When the etch step (*O)3SiF + CHF3(g) → (*O)2SiF2 + *OCHF2 (CHF3 breaking the Si-O back bond) on α-cristobalite SiO2(101) surface with a coverage of 4.9 F/nm² (supercell cross-section 1.63 nm²) is calculated with r²SCAN+rVV10, the calculated band gap of the thin slab before the reaction step, including surface states is 7.07 eV, the calculated electronic gap of the thin slab model at the TS geometry, counting surface states is 2.32 eV and the calculated electronic band gap of the product-adsorbed thin slab, with surface states included is 7.10 eV.
When the etch step (*Si)2(*SiH)Si(NH2) + HBr(g) → (*Si)(*SiH)SiBr(NH2) + *SiH (HBr breaking the Si-Si back bond) on slab of Si(100)-(2×1) with one NH2 and one H bonded to every dimer, NH2 lining one side of the row and H the other (supercell cross-section 1.18 nm²) is calculated with HSE06-D3(BJ)//r²SCAN+rVV10 (remark: its k-points omit Γ, so the gap may be too wide), the calculated band gap of the thin slab before the reaction step, including surface states is 1.96 eV, the slab HOMO energy vs. vacuum before the reaction step is -4.82 eV and the vacuum-referenced lowest unoccupied eigenvalue of the slab prior to the step is -2.86 eV.